Formula & Theory & Energy per unit interface area [J m-2] \\
\hline
Ru2Si on GaP(110) & DFT-r2SCAN & 0.780 \\
Pd on InGaAs2(110) & DFT-r2SCAN & -1.35 \\
Sn deposited on In$_{2}$AsP(001) & DFT-r2SCAN & 0.339 \\
Ga on AlGaAs2(001) & DFT-r2SCAN & 0.804 \\